Q: What does rVV10 give for Se substituting for S (site 7 of 10) in Ta3NbMoS10 (Cm) (1 in 30)?
A: The energy of substitution is 0.6 eV.

Q: What does DFT-PBEsol give for an In dopant on a Nb site in cubic Nb$_{3}$Sn (1-in-24 replacement)?
A: The energy of substitution is 0.4 eV.

Q: What does PET-MAD-S 1.6 (machine-learned potential) give for Li substituting for Mg (next to 2 Au, 8 Mg and 2 Pd) in Mg8PdAu2 (Immm) (1 in 32) (remark: doubtful: it relaxed to a cell whose proportions differ from the given one's by over 8%)?
A: The energy of substitution is -0.3 eV.

Task: estimate the LAK result for Hg substituting for In (site 1 of 2) in MgIn2Se4 (I-4) (1 in 10) (remark: doubtful: it includes the strain energy of another functional's geometry).
Answer: energy of substitution 3.0 eV

Q: What does MACE-MPA-0 (machine-learned potential) give for a Ta dopant on a Hf site (6-fold site) in Hf$_{2}$Rh (Fd-3m) (1-in-16 replacement)?
A: The energy of substitution is 0.5 eV.

Q: What does SG4 give for a Ru dopant on a Rh site in Heusler Rh$_{2}$CuSn (Fm-3m) (1-in-16 replacement) (remark: doubtful: it includes the strain energy of another functional's geometry)?
A: The energy of substitution is 1.0 eV.

Task: estimate the DFT-HSE06 result for a Pt dopant on a Rh site in NbRhSi (Pnma) (1-in-8 replacement) (remark: doubtful: it includes the strain energy of another functional's geometry).
Answer: energy of substitution 0.2 eV

Task: estimate the r2SCAN+rVV10 result for Fe substituting for Se in SrSeO3 (Pnma) (1 in 8).
Answer: energy of substitution 0.6 eV

Task: estimate the DFT-HSE06 result for Re substituting for Mo in Ta7Mo (P4/mmm) (1 in 4).
Answer: energy of substitution -0.9 eV

Q: What does SOGGA give for B substituting for C in Zr2AuC (P63/mmc) (1 in 8) (remark: doubtful: it includes the strain energy of another functional's geometry)?
A: The energy of substitution is 0.9 eV.

Task: estimate the optB88-vdW result for a Li dopant on a Cu site in Ca$_{4}$Cu (Pm-3m) (1-in-8 replacement).
Answer: energy of substitution 1.2 eV

Task: estimate the TPSS result for a vanadium dopant on a Sn site in IrSn$_{2}$ (Fm-3m) (1-in-16 replacement) (remark: doubtful: it includes the strain energy of another functional's geometry).
Answer: energy of substitution 0.3 eV

Q: What does r2SCAN-L give for Au substituting for Ni in Heusler LiNi2Ge (Fm-3m) (1 in 16) (remark: doubtful: it includes the strain energy of another functional's geometry)?
A: The energy of substitution is 0.8 eV.

Q: What does DFT-PBEsol give for Ge_Al in indium gallium aluminum phosphide (InGaAl₂P₄) (I-42m, #121) (1/16 substitution)?
A: The energy of substitution is 2.0 eV.

Q: What does DFT-PBEsol give for a Ge dopant on a N site in rhombohedral β-CuCNS (1-in-13 replacement)?
A: The energy of substitution is 3.7 eV.

Q: What does DFT-r2SCAN give for an Ir dopant on a Ga site in hexagonal InGaO$_{3}$ (1-in-6 replacement)?
A: The energy of substitution is 6.0 eV.